{"formula": "Li2ZrO3", "sg": "Cmmm", "case": "(100) surface, 8.4 Å film", "xc": "DFT-LDA", "remark": "doubtful: it includes the strain energy of another functional's geometry", "surface energy σ [J m-2]": 1.04}